yttrium cobalt copper carbide Y₂CoCuC (P4/mmm, No. 123) by PET-OMat-S (machine-learned potential) -> arithmetic mean of the Voigt and Reuss shear moduli 57.68 GPa, polycrystalline Young's modulus (Hill) 147.1 GPa, elastic tensor component C11 217.2 GPa, elastic tensor component C12 40.28 GPa, elastic tensor component C13 39.22 GPa, elastic tensor component C33 326.1 GPa
MgZrIrIn (F-43m) by PET-OMat-S (machine-learned potential) -> arithmetic mean of the Voigt and Reuss shear moduli 52.30 GPa, polycrystalline Young's modulus (Hill) 138.2 GPa, elastic tensor component C11 157.3 GPa, elastic tensor component C12 114.4 GPa, elastic tensor component C44 93.45 GPa, Poisson's ratio (Voigt–Reuss–Hill average) 0.321
AsLa₂NbO₈ (I-4m2, No. 119) by HISS -> arithmetic mean of the Voigt and Reuss shear moduli 38.14 GPa, polycrystalline Young's modulus (Hill) 103.5 GPa, maximum phonon frequency at Γ (simulation cell) 927.4 cm⁻¹, formation energy referenced to the I41/amd phases of LaNbO₄ and LaAsO₄ 1.248 meV/atom, Poisson's ratio (Voigt–Reuss–Hill average) 0.356, longitudinal wave velocity of the polycrystalline aggregate 5.795 km/s
ordered CuInS₀.₅Te₀.₅Se (C2, No. 5) by DFT-PBEsol -> arithmetic mean of the Voigt and Reuss shear moduli 22.96 GPa, polycrystalline Young's modulus (Hill) 61.34 GPa, maximum phonon frequency at Γ (simulation cell) 293.5 cm⁻¹, formation energy referenced to the C2 phases of Cu₂In₂SSe₃ and Cu₂In₂STe₃ 4.153 meV/atom, Poisson's ratio (Voigt–Reuss–Hill average) 0.336, longitudinal wave velocity of the polycrystalline aggregate 4.027 km/s
intermetallic RuAl₅ (P-62m, No. 189) by MACE-MPA-0 (machine-learned potential) -> arithmetic mean of the Voigt and Reuss shear moduli 57.43 GPa, polycrystalline Young's modulus (Hill) 150.3 GPa, elastic tensor component C11 238.4 GPa, elastic tensor component C12 91.18 GPa, elastic tensor component C13 84.15 GPa, elastic tensor component C33 191.5 GPa
F₆NO₂V (Cmmm, No. 65) by PET-OMat-S+D3(BJ) (machine-learned potential) -> arithmetic mean of the Voigt and Reuss shear moduli 10.91 GPa, polycrystalline Young's modulus (Hill) 27.47 GPa, Poisson's ratio (Voigt–Reuss–Hill average) 0.259
WIr2In (P4/mmm) by PET-MAD-S 1.6 (machine-learned potential) -> arithmetic mean of the Voigt and Reuss shear moduli 99.25 GPa, polycrystalline Young's modulus (Hill) 258.1 GPa, elastic tensor component C11 401.0 GPa, elastic tensor component C12 127.7 GPa, elastic tensor component C13 127.1 GPa, elastic tensor component C33 373.6 GPa
AgCd2BO4 (I-42m) by PET-OMat-S (machine-learned potential) -> arithmetic mean of the Voigt and Reuss shear moduli 26.40 GPa, polycrystalline Young's modulus (Hill) 73.66 GPa, elastic tensor component C11 158.7 GPa, elastic tensor component C12 100.8 GPa, elastic tensor component C13 102.7 GPa, elastic tensor component C33 129.1 GPa
magnesium hafnium carbide MgHf₂C (P6₃/mmc, No. 194) by MACE-MPA-0 (machine-learned potential) -> arithmetic mean of the Voigt and Reuss shear moduli 36.66 GPa, polycrystalline Young's modulus (Hill) 95.82 GPa, elastic tensor component C11 169.3 GPa, elastic tensor component C12 94.70 GPa, elastic tensor component C13 34.16 GPa, elastic tensor component C33 115.9 GPa
KLiHgSe2 (I-4m2) by PET-OMAD-S (machine-learned potential) -> arithmetic mean of the Voigt and Reuss shear moduli 9.70 GPa, polycrystalline Young's modulus (Hill) 25.64 GPa, elastic tensor component C11 56.07 GPa, elastic tensor component C12 7.71 GPa, elastic tensor component C13 12.59 GPa, elastic tensor component C33 38.97 GPa
GeS₂Se₄Sn₂ (P3m1, No. 156) by rVV10 -> arithmetic mean of the Voigt and Reuss shear moduli 16.18 GPa, polycrystalline Young's modulus (Hill) 42.13 GPa, elastic tensor component C11 96.44 GPa, elastic tensor component C12 33.02 GPa, elastic tensor component C13 21.78 GPa, elastic tensor component C33 30.36 GPa
O₄STe (Ima2, No. 46) by MACE-MPA-0 (machine-learned potential) -> arithmetic mean of the Voigt and Reuss shear moduli 17.74 GPa, polycrystalline Young's modulus (Hill) 45.26 GPa, Poisson's ratio (Voigt–Reuss–Hill average) 0.276, longitudinal wave velocity of the polycrystalline aggregate 3.845 km/s, transverse sound velocity v_t of the polycrystalline aggregate 2.140 km/s, Debye temperature Θ_D from the average sound velocity 281.7 K
Cs₂O₆SnTe (R3, No. 146) by DFT-PBEsol -> arithmetic mean of the Voigt and Reuss shear moduli 19.40 GPa, polycrystalline Young's modulus (Hill) 48.18 GPa, elastic tensor component C11 132.6 GPa, elastic tensor component C12 65.08 GPa, elastic tensor component C13 18.66 GPa
Ba₄BrFN₂ (R-3m, No. 166) by PET-MAD-S 1.6 (machine-learned potential) -> arithmetic mean of the Voigt and Reuss shear moduli 23.38 GPa, polycrystalline Young's modulus (Hill) 59.52 GPa, elastic tensor component C11 72.42 GPa, elastic tensor component C12 26.99 GPa, elastic tensor component C13 28.03 GPa, elastic tensor component C33 83.07 GPa
NbAl (P63/mmc) by PET-OMAD-S (machine-learned potential) -> arithmetic mean of the Voigt and Reuss shear moduli 47.14 GPa, polycrystalline Young's modulus (Hill) 127.0 GPa, elastic tensor component C11 179.2 GPa, elastic tensor component C12 143.8 GPa, elastic tensor component C13 77.71 GPa, elastic tensor component C33 288.3 GPa
cadmium silicon phosphide chalcopyrite by PET-OMAD-S (machine-learned potential) -> arithmetic mean of the Voigt and Reuss shear moduli 37.85 GPa, polycrystalline Young's modulus (Hill) 98.29 GPa, elastic tensor component C11 120.5 GPa, elastic tensor component C12 64.46 GPa, elastic tensor component C13 64.90 GPa, elastic tensor component C33 104.5 GPa